{"compound": "substitutional Bi on the Ti site in amorphous TiB2", "system": "mean over sites", "method": "RPBE on r2SCAN geometries", "remark": "not checked against measurements; a learned potential made the glass; some hops differ from the host atom's; only 2 sites gave a value; sites were chosen for an easy hop of the host's atom", "Q − Q_self for the vacancy hop, with Ti as the self-diffusing atom (barrier difference less binding) [eV]": -0.86}